r2SCAN+rVV10 with HSE06 band edges predicts that rock salt-structured MgO(110) with a TiAl(101) overlayer has an n-type Schottky barrier of 2.15 eV.

r2SCAN+rVV10 with HSE06 band edges gives WSi<sub>2</sub>(110) (I4/mmm)/PbTi<sub>3</sub>O<sub>7</sub>(001) (P2<sub>1</sub>/m) (remark: this method failed a lab check: a barrier's change between two metals on one substrate) an n-type Schottky barrier of 0.97 eV and a p-type Schottky barrier of 2.31 eV.

r2SCAN with HSE06 band edges predicts that the interface between Fe<sub>2</sub>CuGe<sub>2</sub> and 3C-SiC(100) (remark: this method failed its lab check) has an n-type Schottky barrier of 0.48 eV and a p-type Schottky barrier of 1.75 eV.

r2SCAN with HSE06 band edges predicts that the interface between Co<sub>2</sub>Si and BeTe(001) (remark: this method failed a lab check: a barrier's change between two contacts on one III–V crystal; this method failed a lab check: a barrier's change between two nitrides or other such compounds on Si or Ge) has an n-type Schottky barrier of 2.16 eV and a p-type Schottky barrier of 0.25 eV.